1. BaAgAu2 in R-3m: r²SCAN elastic constant (C11) 99.6 GPa, elastic constant (C12) 51.9 GPa, elastic constant (C13) 33.1 GPa, elastic constant (C33) 73.7 GPa, elastic constant (C44) 20.5 GPa, elastic constant (C14) 9.3 GPa
2. rhombohedral Ag7InF12 in No. 148: r²SCAN electrons per atom (filled shells, Ag 4d) 9.7, band centre from the Fermi level (filled shells, Ag 4d) -1.87 eV, electrons per atom (filled shells, In 5s) 0.4, band centre from the Fermi level (filled shells, In 5s) -6.42 eV, electrons per atom (filled shells, In 5p) 0.5, band centre from the Fermi level (filled shells, In 5p) -4.75 eV